Computed values

## rhombohedral As1 F3 O4 Sn3 (R3)
HSE06 results
computed energy gap: 4.64 eV

## RbLi2SbBr6 (R-3), +1.6% biaxial strain in the (0001) plane, other dimensions held
vdW-DF-cx results
computed energy gap: 2.96 eV

## trigonal Al1 Ge1 O3 (P3̄1m), 2.5 GPa
optPBE-vdW results
computed energy gap: 3.30 eV

## trigonal ordered Sn₀.₂₅Si₀.₇₅ (P3̄m1)
mBJ results
computed energy gap: 0.48 eV